Within PBEsol, IrPdSi in F$\bar{4}$3m, No. 216 is found to have an elastic Debye temperature θ$_{D}$ of 356.8 K.
Within PBEsol, BaPb$_{3}$Se$_{4}$ in Cmmm, No. 65 is found to have an elastic Debye temperature θ$_{D}$ of 197.2 K.
Within PBEsol, RbScTe$_{2}$ in R$\bar{3}$m, No. 166 is found to have an elastic Debye temperature θ$_{D}$ of 205.4 K.
VMo$_{3}$ in P4/mmm, No. 123 was studied in HSE12, where its elastic Debye temperature θ$_{D}$ equals 485.8 K.
Al3Se2S2 in C2/m was studied in PET-OMat-S (machine-learned potential), where its elastic Debye temperature θ$_{D}$ equals 402.1 K.
Within GFN1-xTB (tight binding), Ag4I3Cl in Pm-3m is found to have an elastic Debye temperature θ$_{D}$ of 168.6 K.
Na3InI3Cl3 in P1 was studied in PBEsol, where its elastic Debye temperature θ$_{D}$ equals 146.4 K.
TiCu2Ag in P4mm was studied in PBEsol, where its elastic Debye temperature θ$_{D}$ equals 299.4 K.
Within PET-OMAD-S (machine-learned potential), B$_{2}$NP in Pmn2$_{1}$, No. 31 is found to have an elastic Debye temperature θ$_{D}$ of 1204 K.
Within PBEsol, Sr$_{2}$SnF$_{8}$ in C2/m, No. 12 is found to have an elastic Debye temperature θ$_{D}$ of 295.5 K.
Within PET-OMAD-S+D3(BJ) (machine-learned potential), MgCd$_{4}$SeS$_{4}$ in I$\bar{4}$, No. 82 is found to have an elastic Debye temperature θ$_{D}$ of 209.3 K.
Within r2SCAN, Ga$_{2}$AsSb in Pmm2, No. 25 is found to have an elastic Debye temperature θ$_{D}$ of 300.3 K.
Within PBEsol, TaNb$_{3}$Mo$_{4}$ in Pmm2, No. 25 is found to have an elastic Debye temperature θ$_{D}$ of 250.3 K.
Au$_{2}$SnSb in R$\bar{3}$m, No. 166 was studied in HSE06, where its elastic Debye temperature θ$_{D}$ equals 140.3 K.
LaAlCO in R$\bar{3}$m, No. 166 was studied in PBEsol, where its elastic Debye temperature θ$_{D}$ equals 509.9 K.
Within PBEsol, Cd$_{3}$Mg$_{3}$S$_{2}$Se$_{4}$ in P$\bar{3}$m1, No. 164 is found to have an elastic Debye temperature θ$_{D}$ of 329.6 K.